DFT results

## MgLaSc2Pd4 (R-3m), (11-20) surface, 6.8 Å film
PBEsol results
specific surface energy: 1.25 J/m²

## tetragonal Pt$_{5}$Ag (P4/mmm, no. 123), (110) surface, t$_{film}$ = 3.9 Å
EAM (force field) results
specific surface energy: 2.14 J/m²

## CoPdNi3 (R3m), (11-20) surface, 7.6 Å film
LDA results
remark: doubtful: it includes the strain energy of another functional's geometry
specific surface energy: 2.73 J/m²

## tetragonal Y$_{4}$ScAg$_{5}$ (P4/mmm, no. 123), (110) surface, t$_{film}$ = 7.4 Å
r2SCAN results
specific surface energy: 1.11 J/m²

## SrNiCuSi (R3m), (11-20) surface, 4.0 Å film
optPBE-vdW results
remark: doubtful: it includes the strain energy of another functional's geometry
specific surface energy: 1.10 J/m²

## tetragonal FePt$_{4}$ (I4/m, no. 87), (100) surface, t$_{film}$ = 6.1 Å
r2SCAN results
specific surface energy: 2.26 J/m²

## cubic PtCuAl (F$\bar{4}$3m, no. 216), (110) surface, t$_{film}$ = 10.2 Å
vdW-DF3-opt1 results
remark: doubtful: it includes the strain energy of another functional's geometry
specific surface energy: 1.41 J/m²

## monoclinic La$_{2}$ZnTiO$_{6}$ (P2$_{1}$/c, no. 14), (010) surface, t$_{film}$ = 5.6 Å
HSE12s results
remark: doubtful: it includes the strain energy of another functional's geometry
specific surface energy: 1.04 J/m²

## orthorhombic CuPtSb (Cmce, no. 64), (001) surface, t$_{film}$ = 12.9 Å
r2SCAN results
specific surface energy: 1.30 J/m²

## orthorhombic Zr$_{3}$Sn (Cmcm, no. 63), (001) surface, t$_{film}$ = 7.7 Å
r2SCAN results
specific surface energy: 1.57 J/m²

## MgH2OCl2 (Pnma), (001) surface, 5.6 Å film
MACE-MPA-0+D3(BJ) (machine-learned potential) results
specific surface energy: 0.43 J/m²

## MgScHf (P4/nmm), (100) surface, 9.5 Å film
HSE06 results
remark: doubtful: it includes the strain energy of another functional's geometry
specific surface energy: 1.39 J/m²

## rhombohedral YZrP$_{2}$ (R$\bar{3}$m, no. 166), (10$\bar{1}$0) surface, t$_{film}$ = 11.0 Å
PET-OMat-S (machine-learned potential) results
specific surface energy: 1.70 J/m²

## monoclinic Ti$_{2}$Mo$_{3}$ (C2/m, no. 12), (100) surface, t$_{film}$ = 19.0 Å
r2SCAN results
specific surface energy: 2.42 J/m²

## monoclinic Fe$_{9}$Ge (C2/m, no. 12), (010) surface, t$_{film}$ = 7.9 Å
HSE06 results
remark: doubtful: it includes the strain energy of another functional's geometry
specific surface energy: 1.93 J/m²

## tetragonal BaPdGe$_{3}$ (I4mm, no. 107), (100) surface, t$_{film}$ = 4.5 Å
HSE12s results
remark: doubtful: it includes the strain energy of another functional's geometry
specific surface energy: 0.74 J/m²